{"compound": "rock-salt phase of MgO", "system": "biaxially strained (111) film, ε = +2%, space group R-3m", "method": "DD-PBE0 on r2SCAN+rVV10 geometries", "remark": "not checked against measurements", "theoretical bandgap [eV]": 7.57}
{"compound": "Y,Sc-codoped m-ZrO2 (P21/c), 3.12% Y and 3.12% Sc per cation site, compensating V_O on 1.56% of O sites", "system": "fully relaxed, single Zr30YScO63 SQS", "method": "HSE06 on r2SCAN+rVV10 geometries", "remark": "not checked against measurements", "theoretical bandgap (counting any defect levels) [eV]": 5.10}
{"compound": "(110)-oriented TiO2/HfO2 superlattice in the rutile structure", "system": "2 + 2 cation planes per period, cell relaxed to zero stress, P-1", "method": "HSE06 on r2SCAN+rVV10 geometries", "remark": "not checked against measurements", "theoretical bandgap [eV]": 3.93}
{"compound": "AlN in the zinc blende structure with compensating vacancy concentrations of 4.17% on the cation sublattice and 4.17% on the nitrogen sublattice", "system": "no applied stress or strain, modeled with an Al46N46 cell", "method": "r2SCAN+rVV10", "remark": "the same calculation in HSE06 missed its lab check", "theoretical bandgap (counting any defect levels) [eV]": 0.86}
{"compound": "cubic zinc-blende (F-43m) Al0.67Sc0.33N with 12.5% O on the anion sublattice and compensating cation vacancies on 4.17% of cation sites", "system": "fully relaxed, single Al30Sc16N42O6 SQS", "method": "HSE06 on r2SCAN+rVV10 geometries", "remark": "this method missed its lab check", "theoretical bandgap (counting any defect levels) [eV]": 3.53}
{"compound": "3-layer stack of GaS in AbbA BccB AbbA stacking", "system": "stacking notation starts at the bottom, capitals mark anions", "method": "HSE06 on r2SCAN+rVV10 geometries", "remark": "not checked against measurements", "theoretical bandgap [eV]": 2.67}
{"compound": "wurtzite Al0.75Sc0.25N with B on 12.5% of the cation sites", "system": "stress-free, one quasi-random Al30Sc12B6N48 cell", "method": "DFT-r2SCAN", "remark": "the same calculation in HSE06 missed its lab check", "theoretical bandgap (counting any defect levels) [eV]": 2.45}
{"compound": "an antiparallel bilayer of PtSe2 on HfS2 in AbC BaC stacking", "system": "sites lettered from the bottom, anions in capitals, strained to a common lattice", "method": "HSE06 on r2SCAN+rVV10 geometries", "remark": "not checked against measurements", "theoretical bandgap [eV]": 1.00}
{"compound": "HfO2, o-phase, Pbca, antipolar", "system": "0% biaxial strain relative to the polar phase's (111) plane, lowest-energy orientation for this phase", "method": "r2SCAN+rVV10", "remark": "not checked against measurements", "theoretical bandgap [eV]": 4.89}
{"compound": "wurtzite GaN with Sc on 33.3% of the cation sites", "system": "(0001) film at +2% biaxial strain, one quasi-random Ga32Sc16N48 cell", "method": "HSE06 on r2SCAN+rVV10 geometries", "remark": "this method missed its lab check", "theoretical bandgap (counting any defect levels) [eV]": 3.42}
{"compound": "Gd-doped wurtzite AlN with Gd on 33.3% of cation sites", "system": "Al32Gd16N48 SQS (one configuration), (0001) film strained biaxially by +1%, homogeneous +P to -P or reverse switching through the layered hexagonal structure", "method": "HSE06 on r2SCAN+rVV10 geometries", "remark": "4f levels left out", "theoretical bandgap (at the transition state) [eV]": 2.52}
{"compound": "layered hexagonal (held flat) GaN with Sc on 16.7% of the cation sites, with the dopants confined to every second basal plane", "system": "stress-free, Ga40Sc8N48 cell", "method": "r2SCAN+rVV10", "remark": "the same calculation in HSE06 missed its lab check", "theoretical bandgap (counting any defect levels) [eV]": 1.65}
{"compound": "baddeleyite-type (P21/c) Hf0.5Zr0.5O2 with 1.56% of O sites left empty and no charge compensation of the vacancies", "system": "epitaxially strained to the (111) plane of the polar phase at -2% biaxial strain, in its own lowest-energy orientation, single Hf16Zr16O63 SQS", "method": "HSE06 on r2SCAN+rVV10 geometries", "remark": "not checked against measurements; the monoclinic phase is strongly distorted", "theoretical bandgap (counting any defect levels) [eV]": 2.40}
{"compound": "Ge-substituted Pca2₁ ZrO2, 6.25% of cation sites", "system": "(001) film, -3% biaxial strain, one Zr30Ge2O64 SQS, lowest-barrier unconstrained switching path found, 32 f.u.", "method": "HSE06 on r2SCAN+rVV10 geometries", "theoretical bandgap (at the transition state) [eV]": 5.50}
{"compound": "tetragonal (P42/nmc) Hf0.5Zr0.5O2 with Pb on 9.38% of the cation sites and compensating vacancies on 4.69% of the O sites", "system": "stress-free, one quasi-random Zr15Hf14Pb3O61 cell", "method": "DFT-r2SCAN", "remark": "not checked against measurements; the tetragonal cell is distorted, and is tetragonal only on average", "theoretical bandgap (counting any defect levels) [eV]": 3.57}
{"compound": "Mg/Zr co-doped zinc-blende GaN (8.33% Mg and 8.33% Zr, as fractions of cation sites)", "system": "fully relaxed, single Ga40Mg4Zr4N48 SQS", "method": "DFT-r2SCAN", "remark": "the same calculation in HSE06 missed its lab check", "theoretical bandgap (counting any defect levels) [eV]": 2.07}
{"compound": "scandium-doped Hf0.5Zr0.5O2 in the polar Pca2_1 phase, Sc on 6.25% of cation sites with compensating V_O on 1.56% of O sites", "system": "epitaxially strained to the (111) plane of the polar phase at -3% biaxial strain, in its own lowest-energy orientation, single Hf15Zr15Sc2O63 SQS", "method": "DFT (LDA)", "remark": "not checked against measurements", "theoretical bandgap (counting any defect levels) [eV]": 3.42}
{"compound": "Hf0.5Zr0.5O2, o-phase, Pbca, antipolar", "system": "epitaxially strained to the (001) plane of the polar phase at +2% biaxial strain, in its own lowest-energy orientation, single Hf16Zr16O64 SQS", "method": "DFT (LDA)", "remark": "not checked against measurements", "theoretical bandgap [eV]": 3.91}
{"compound": "wz-AlN:Li,P with 4.17% Li and 4.17% P as percentages of all cation sites", "system": "fully relaxed, single Al44Li2P2N48 SQS", "method": "DFT-HSE06", "remark": "this method missed its lab check", "theoretical bandgap (counting any defect levels) [eV]": 4.58}
{"compound": "gallium and fluorine co-doped monoclinic ZrO2 (P21/c) with cation-site and anion-site dopant fractions of 3.12% and 1.56% respectively", "system": "fully relaxed, single Zr31GaO63F SQS", "method": "DFT-HSE06", "remark": "not checked against measurements", "theoretical bandgap (counting any defect levels) [eV]": 5.31}
{"compound": "Mg-Hf co-doped h-BN-like AlN (12.5% Mg, 12.5% Hf of cation sites), constrained to be planar", "system": "fully relaxed, single Al36Mg6Hf6N48 SQS", "method": "DFT (LDA)", "remark": "the same calculation in HSE06 missed its lab check", "theoretical bandgap (counting any defect levels) [eV]": 1.77}
{"compound": "perovskite modification of SrZrO3", "system": "Pnma phase, (001) film biaxially strained by +3%", "method": "DD-PBE0 on r2SCAN+rVV10 geometries", "remark": "not checked against measurements", "theoretical bandgap [eV]": 5.55}
{"compound": "scandium-doped ZrO2 in the polar Pca2_1 phase, Sc on 6.25% of cation sites with compensating V_O on 1.56% of O sites", "system": "(111) film with εxx = εyy = -3% in the film plane, one Zr30Sc2O63 SQS supercell, homogeneous reversal, former spacer layers carrying the polarization afterwards and former polar layers acting as spacers", "method": "HSE06 on r2SCAN+rVV10 geometries", "theoretical bandgap (at the transition state) [eV]": 5.14}
{"compound": "5-layer stack of MoS2 in AbA BcB CbC BaB AbA stacking", "system": "stacking notation starts at the bottom, capitals mark anions", "method": "DFT (LDA)", "remark": "not checked against measurements", "theoretical bandgap [eV]": 0.79}